Calculated properties

Q: What does HSE06 give for interstitial Cu in zinc-blende InAs in F-43m (remark: a lower state may be missing; this method missed its lab check)?
A: The highest stable defect charge state is 1 e and the lowest thermodynamically stable charge state is 0.00 e.

Q: What does DD-RSH-CAM give for fluorine incorporated on the sulfur sublattice in 2H-WS2 in P6_3/mmc (remark: this method missed its lab check)?
A: The highest stable defect charge state is 1 e and the lowest thermodynamically stable charge state is -1 e.